First-principles data

| Crystal | Symmetry | Theory | Remark | Result |
|---|---|---|---|---|
| Fm-3m SrTe(100) on Fd-3m Si(100), fit 2 | - | r²SCAN+rVV10 | - | work per unit area to separate the interface into two free surfaces 0.594 J/m^2; d$_{min}$ (film–substrate) 2.64 Å; interfacial dipole -2.07 eV |
| Mg$_{2}$PN$_{3}$ | Cmc2$_{1}$, No. 36 | DFT (r2SCAN) | - | shear modulus of elasticity 94 GPa; elastic modulus 237 GPa |
| Bi$_{2}$SiO$_{5}$(110) (Cmc2$_{1}$) with a Co$_{2}$MnSi(110) (Fm$\bar{3}$m) overlayer | - | r²SCAN+rVV10 with HSE06 band edges | this method failed a lab check: a barrier's change between two metals on one substrate | electron barrier height 1.22 eV; hole barrier height 2.51 eV |
| PbZrO$_{3}$(011) (Pbam) with a Ti(10$\bar{1}$0) (P6$_{3}$/mmc) overlayer | - | r²SCAN+rVV10 with HSE06 band edges | this method failed a lab check: a barrier's change between two metals on one substrate | electron barrier height 0.748 eV; hole barrier height 2.79 eV |